DFT results

[rev-vdW-DF2] surface step Al(Me-amd)I2* → AlI₂* + Me-amd* on the Al/Ni-terminated NiAl(110) surface, Me-amd: N,N'-dimethylacetamidinate: dTS(Al-N), breaking bond = 2.70 Å, ν_imag of the transition state (magnitude, slab frozen) = 90 1/cm, total net Bader charge of the adsorbed species in the TS geometry = -0.47 e, ZPVE correction to the forward barrier height = -0.03 eV